According to PBE, triclinic Ge2HfSiN4O2 (#1) (remark: doubtful: the cell and its end members may not have kept one structure) has an energy of mixing ΔE_mix (reference states: GeSiN2O and GeHfN2O, both in space group Cm) of 24.43 meV/atom.